Computed values

A pair made of a substitutional nitrogen impurity at the oxygen site and a substitutional nitrogen impurity at the oxygen site in rutile O$_2$Sn in P4$_2$/mnm, tetragonal (charge +2, spin 1, about C1 symmetry, nucleus: Sn with 5 O at 2.00 to 2.06 Å and 1 N at 2.26 Å, 3.17 Å from the atom with the most spin) was studied in DD-PBE0 on HSE06 geometries (remark: the isotropic part lacks core polarization), where its isotropic ¹¹⁹Sn hyperfine coupling a equals -282 MHz and its axial ¹¹⁹Sn hyperfine coupling b (A∥ = a + 2b) equals -18.4 MHz.